{"compound": "GaAlNP", "space_group": "Cm", "method": "PBEsol", "shortest distance between two atoms [Å]": 1.961}
{"compound": "gamma-gallium(II) selenide", "space_group": "R3m", "system": "2D sheet, 1 monolayer", "method": "PBEsol+D3+SOC", "electron affinity [eV]": 3.79, "observed": "GaSe (phase not stated): electron affinity 3.35 eV"}
{"compound": "galena (lead sulphide)", "system": "(001) surface plane, 14.8 Å thin film", "method": "vdW-DF-C09", "computed band gap [eV]": 0.83, "observed": "bulk PbS (Fm-3m): band gap 0.42 eV (300 K)"}
{"compound": "tetragonal BaTiO3", "space_group": "P4mm", "system": "neutral Ba vacancy, 30-atom cell", "method": "HSEsol", "remark": "doubtful", "net spin moment of the cell [μB]": 2}